When BaO9TeW2 (P2_1, #4) is calculated with r2SCAN meta-GGA (remark: signs depend on the cell's orientation), the piezoelectric stress coefficient (e14) is 0.40 C/m², the piezoelectric stress coefficient (e16) is 0.45 C/m², the piezoelectric stress coefficient (e21) is 0.35 C/m², the piezoelectric stress coefficient (e22) is 0.76 C/m², the piezoelectric stress coefficient (e23) is 0.16 C/m² and the piezoelectric stress coefficient (e25) is 0.20 C/m².
We ran r2SCAN meta-GGA on Pt8Ti (I4/mmm, #139) and found that its phonon energy below which half of the resistivity at 77 K lies is 12 meV.
When InS6ScY2 (R3, #146) is calculated with r2SCAN meta-GGA, the rms displacement at 298 K (S, c) is 0.105 Å and the rms displacement at 298 K (S, perpendicular to c) is 0.098 Å.
We ran r2SCAN meta-GGA on AsCdGeP (Cc, #9) and found that its rms displacement at 298 K (Cd, a) is 0.119 Å, its rms displacement at 298 K (Cd, b) is 0.118 Å, its rms displacement at 298 K (Cd, c) is 0.125 Å, its rms displacement at 298 K (Ge, a) is 0.093 Å, its rms displacement at 298 K (Ge, b) is 0.092 Å and its rms displacement at 298 K (Ge, c) is 0.090 Å.
We ran r²SCAN+U on MnCO3 (P2/c) and found that its rms displacement along one axis at 0 K (Mn) is 0.045 Å, its rms displacement along one axis at 0 K (C) is 0.051 Å and its rms displacement along one axis at 0 K (O) is 0.062 Å.
We ran r2SCAN meta-GGA on FO2Ru (Pnna, #52) and found that its highest phonon frequency is 696 cm-1, its mean phonon frequency is 366 cm-1, its Debye temperature of the mean phonon frequency is 703 K, its widest phonon gap is 35 cm-1, its zero point energy is 68.1 meV/atom and its isochoric specific heat at 298 K is 0.495 J/(g K).
We ran r²SCAN+U on Ag2NiO2 (R-3m, #166) and found that its vibrational free energy (50 K) is 40 meV/atom, its vibrational free energy (100 K) is 37 meV/atom, its vibrational free energy (200 K) is 20 meV/atom, its vibrational free energy (298 K) is -6 meV/atom, its vibrational free energy (600 K) is -127 meV/atom and its vibrational free energy (1000 K) is -347 meV/atom.
We ran r²SCAN with spin–orbit coupling on holes in LiO2Sc (I4_1/amd, #141) and found that its Seebeck coefficient at 900 K (doping 1e+18 per cm³) is 873 μV/K, its Seebeck coefficient at 900 K (doping 1e+19 per cm³) is 675 μV/K, its Seebeck coefficient at 900 K (doping 1e+20 per cm³) is 476 μV/K and its Seebeck coefficient at 900 K (doping 1e+21 per cm³) is 281 μV/K.
We ran HSE06 with spin–orbit coupling on electrons in Ba3Mg2Cu2P4 (P-3m1) and found that its Seebeck coefficient at 900 K (doping 1e+18 per cm³) is -28 μV/K, its Seebeck coefficient at 900 K (doping 1e+19 per cm³) is -445 μV/K, its Seebeck coefficient at 900 K (doping 1e+20 per cm³) is -299 μV/K and its Seebeck coefficient at 900 K (doping 1e+21 per cm³) is -137 μV/K.
When electrons in Cu3S3TeV (R3m, #160) is calculated with r²SCAN with spin–orbit coupling (remark: The undoped crystal's own electrons and holes change the coefficient by 10 μV/K or more up to 10¹⁸ per cm³ at 600 K and up to 10¹⁹ at 900 K, and the second set's often at heavier doping and lower temperature too. Those values, of which some even have their sign reversed, hang on the gap, and on giving electrons and holes the same relaxation time. r2SCAN usually makes a gap too narrow. HSE06 gives these bands a gap of 1.56 eV), the Seebeck coefficient at 900 K (doping 1e+18 per cm³) is 285 μV/K, the Seebeck coefficient at 900 K (doping 1e+19 per cm³) is -455 μV/K, the Seebeck coefficient at 900 K (doping 1e+20 per cm³) is -433 μV/K and the Seebeck coefficient at 900 K (doping 1e+21 per cm³) is -242 μV/K.
When MnOS6Y4 (P6_3mc, #186) is calculated with r²SCAN and HSE06, the elastic constant (C11) is 130 GPa, the elastic constant (C12) is 61.9 GPa, the elastic constant (C13) is 52.4 GPa, the elastic constant (C33) is 168 GPa and the elastic constant (C44) is 29.8 GPa.
When NO4Y (Pcca, #54) is calculated with r²SCAN+rVV10, the energy above hull is 0.0 meV/atom, the cohesive energy is 5.32 eV/atom and the density is 4.06 g/cm³.